Computed values

With DFT (r2SCAN), we obtain for monoclinic Hf2TiNi2Rh2As4 [Pm, No. 6] (at T = 300 K) (remark: metallic, and in good metals electrons carry most of the heat; the lattice part leaves out scattering by electrons, so may be too high) a κph ∥ a of 3.3 W/m·K, a lattice contribution to the b-axis thermal conductivity of 4.4 W/m·K and a LTC along the c-axis of 4.1 W/m·K.